Calculated properties

crystal; space group; case; method; remark; result
an SnS-type monolayer of PbGeS2 (Ge and S above, Pb and S below); -; relaxed from a polar start; GGA-PBEsol; not checked against measurements; "lattice parameter (armchair) 4.202 Å; zigzag-direction cell parameter 3.932 Å; distance between the top and bottom atomic planes 2.69 Å; armchair-axis polar displacement δ of the metal atoms 0.310 Å; 2D polarisation P_∥ parallel to the layer 262 pC/m; change in electrostatic potential from the vacuum below to the vacuum above -1.213 V"
the aqueous oxidation of the Si-Sn bond of SiF3-SnH3 (a cluster model of SiGeSn) by HO2⁻; -; 3 further explicit waters, etchant at 1 mol/L, multistep oxidation; B3LYP-D4/C-PCM; this method missed its lab check; free-energy increase ΔG at 25 °C between the two states identified by ωB97M-V as setting the barrier 21.3 kJ/mol
RuF₅ + BCl₃ → RuClF₄ + BCl₂F (gas-phase ligand exchange); -; -; ωB97X-D3(BJ); -; "d(Ru–Cl) of the new bond in the first product 2.14 Å; BO_Mayer(Ru–Cl) of the new bond in product 1 1.23; Hirshfeld charge q(Ru) in the first product 0.91 e; distance between the newly bonded B and F atoms in the second product 1.32 Å; Mayer bond order of the second product's new boron–fluorine bond 1.27; Hirshfeld charge on B in the second product 0.25 e"
tetragonal BaTiO₃; No. 99; interstitial Ag, best-case growth conditions for incorporation, μ_Ag = 0 eV with the elemental standard state as zero; r2SCAN with HSE06 band edges; "the perfect host is probably unstable at 0 K; a lower state may be missing; not checked against measurements"; "ΔE_f(q = +3) with the Fermi energy at the VBM -0.12 eV; ΔE_f(q = +2) with the Fermi energy at the VBM 1.40 eV; ΔE_f(q = +1) with the Fermi energy at the VBM 3.40 eV; formation energy ΔE_f with the Fermi level at the center of the bandgap 4.71 eV"
4H-SiC(0001̄) with a full H monolayer on the surface C atoms, after 12.2 nm⁻² of the H have been replaced by I; -; periodic surface cell, 0.98 nm² in area; r2SCAN+rVV10; "a rebuilt layer, which a real surface needn't reach; on the hexagonally stacked one of this polytype's two terraces"; "mean QTAIM (Bader) atomic charge in the starting surface, surface C subsequently bonded to 1 added I -2.89 e; mean Bader charge of surface C bonded to 1 added I, after modification -2.12 e; ⟨d(C–Si)⟩ of the intact back bonds before modification for surface C bonded to 1 of the added I atoms 1.884 Å; mean interatomic distance along intact C–Si back bonds in the modified surface, for surface C binding 1 added I 1.912 Å"
Pt(111), with a quarter layer of O in fcc hollows (2×2); -; "C atom (in C9H9O3Ru; bonded to O and Ru) of the adsorbed product of the step Ru(dmbd)(CO)3 → C9H9O3Ru* + H* (Ru(dmbd)(CO)3 dissociates at a C-H bond of one of the diene's methyls; dmbd = 2,3-dimethylbutadiene), coverage 0.94 per nm²"; RPBE ΔSCF on r2SCAN+rVV10 geometries; "its lab check passed, but had no case like this; the program warned about the relaxation's electronic state; the product may have lower forms"; C 1s core-level binding energy (CLBE, Fermi-level reference, aligned to one measured peak) 286.15 eV
monoclinic ZrO₂; No. 14; Ag-on-Zr substitution, charge -2, spin 1/2, about C1 symmetry, nucleus: Zr with 7 O at 1.97 to 2.28 Å, 3.84 Å from the atom with the most spin; DD-PBE0 on HSE06 geometries; -; site spin magnetisation (Voronoi-cell integration) 0.008 electrons
reaction MoO2(acac)2(g) + 11 N2H4(g) → Mo(s) + 4 HCN(g) + 6 CO(g) + 18 NH3(g); -; acac: acetylacetonate; RPBE//rev-vdW-DF2; this method missed its lab check, putting depositions too far uphill; "ΔE_el for the reaction -5.29 eV; Gibbs reaction energy at 200 °C, all gases at 1 bar each -18.39 eV; Gibbs reaction energy at 300 °C, all gases at 1 bar each -20.83 eV; Gibbs reaction energy at 400 °C, all gases at 1 bar each -23.26 eV"
the aqueous cleavage of the Si-N bond of Si(OH)3-N(CH3)SiH3 (a cluster model of SiCN) by H3PO4; -; 3 further explicit waters, etchant at 1 mol/L, associative path; r2SCAN-D4/SMD//B3LYP-D4; this method missed its lab check; "Gibbs free energy of association of the separated reactants into the reactant complex at 25 °C 0.7 kJ/mol; Gibbs free energy change at 25 °C from the separated reactants to transition state 1 (Si-O bond-forming step) 26.7 kJ/mol; ΔG(separated reactants → intermediate adduct) at 25 °C -4.0 kJ/mol; relative Gibbs energy of the post-reaction complex (25 °C, separated reactants as zero) -62.8 kJ/mol"
Ir_i in amorphous ZrSiO₄; -; charge q = -1, E_F − E_VBM = E_g/2, mean of the per-cell minimum-energy sites; r²SCAN; "not checked against measurements; a learned potential made the glass"; "solution energy with bulk iridium as the reference state 4.39 eV; E_sol (ref. free Ir atom) -2.71 eV"
one Br atom on free-standing graphene with a divacancy; -; where it lands; r2SCAN+rVV10; within the noise; "harmonic frequency of the adsorbate's 2nd highest mode (frozen substrate) 83 cm^-1; 3rd highest guest harmonic frequency in the rigid-membrane approximation 69 cm^-1"
amorphous phase of In-Ga-Zn-O with 3:1:1 cation stoichiometry; -; O atom (neighbours Ga at 1.85 Å (which has 4 O), Ga at 1.88 Å (5 O), Ga at 1.99 Å (5 O)), non-defective cell, melt-quench realization 7, spectrum broadened by 1 eV, photon energies calibrated using the experimental ZnO peak; r2SCAN with a full core hole; "not checked against measurements; a learned potential made the glass"; "oxygen K-edge photoabsorption cross section at peak 1 of 2 1.29 Mb; peak absorption cross section at the oxygen K edge (2nd peak out of 2) 0.63 Mb"